tetragonal Sc5Ru4In in P4/mmm, #123
functional: MACE-MPA-0 (machine-learned potential)
formation energy: -0.57 eV per atom

Mg2MnNi3 in P63/mmc
functional: r²SCAN
formation energy: -0.20 eV per atom

WRu12 in Im-3
functional: HSE06
remark: doubtful: it includes the strain energy of another functional's geometry
formation energy: 0.28 eV per atom

trigonal RuAgF6 in P-31c, #163
functional: r²SCAN
formation energy: -1.85 eV per atom

tetragonal Tl2ZnSnSe4 in I-42m, #121
functional: r2SCAN+SOC
remark: doubtful: it includes the strain energy of another functional's geometry
formation energy: -0.53 eV per atom

hexagonal Nb2IrAl3 in P6_3/mmc, #194
functional: MS-B86bl
formation energy: -0.64 eV per atom

monoclinic CoTe2 in C2/m, #12
functional: SevenNet-0 (machine-learned potential)
formation energy: -0.24 eV per atom
experiment: CoTe2 (Pnnm): formation enthalpy -19.5 kcal/mol, or -0.282 eV/atom (measured at 603-723 K, corrected to 298 K with estimated heat capacity change, emf cell)

monoclinic ZrSnS4 in C2/c, #15
functional: PET-OMat-S+D3(BJ) (machine-learned potential)
formation energy: -1.05 eV per atom

monoclinic LaTl5S4 in C2/m, #12
functional: r²SCAN
formation energy: -0.97 eV per atom

monoclinic ordered Mg0.5Zn0.5Ge2O5 in C2, #5
functional: GGA-PBEsol
formation energy: -1.85 eV per atom

Ti2NbTe6 in C2/m
functional: HSE06+D3(BJ)
formation energy: -0.69 eV per atom

orthorhombic ordered Sn0.25Ge0.75 in Cmcm, #63
functional: r²SCAN
formation energy: 0.04 eV per atom